Simulation summary

When Cl trapped at a vacancy of Al in Ti2AlN in P63/mmc (Cl next to 3 Ti) is calculated with RPBE on rescaled r²SCAN geometries (remark: not checked against measurements), the E_b of interstitial Cl to the vacancy (no ZPE, E_b > 0 for attraction) is 3.56 eV and the trapping energy of interstitial chlorine at the vacancy (positive if trapping is favourable, including r2SCAN zero-point energy) is 3.57 eV.

When one Cl atom captured by the Ir monovacancy in IrO₂ in No. 136 (Cl next to 4 O) is calculated with PBEsol on rescaled r²SCAN geometries (remark: not checked against measurements), the E_b of interstitial Cl to the vacancy (no ZPE, E_b > 0 for attraction) is 4.08 eV and the trapping energy of interstitial chlorine at the vacancy (positive if trapping is favourable, including r2SCAN zero-point energy) is 4.10 eV.

When one Cl atom captured by the W monovacancy in W₂C in No. 162 (Cl next to 3 W and 5 C, host C displaced off the lattice sites) is calculated with RPBE on rescaled r²SCAN geometries (remark: not checked against measurements), the E_b of interstitial Cl to the vacancy (no ZPE, E_b > 0 for attraction) is 3.78 eV and the trapping energy of interstitial chlorine at the vacancy (positive if trapping is favourable, including r2SCAN zero-point energy) is 3.76 eV.

We ran PBEsol on rescaled r²SCAN geometries on one Cl atom captured by the Ti monovacancy in TiAl in No. 123 (Cl next to 4 Ti and 4 Al, one Al atom moved from its own site to a site of Ti) (remark: not checked against measurements; run without spin, though r2SCAN would give the crystal moments) and found that its E_b of interstitial Cl to the vacancy (no ZPE, E_b > 0 for attraction) is 2.48 eV and its trapping energy of interstitial chlorine at the vacancy (positive if trapping is favourable, including r2SCAN zero-point energy) is 2.50 eV.

We ran RPBE on rescaled r²SCAN geometries on one Cl atom captured by the W monovacancy in WSi₂ in No. 139 (Cl next to 5 Si) (remark: not checked against measurements) and found that its E_b of interstitial Cl to the vacancy (no ZPE, E_b > 0 for attraction) is 5.50 eV and its trapping energy of interstitial chlorine at the vacancy (positive if trapping is favourable, including r2SCAN zero-point energy) is 5.52 eV.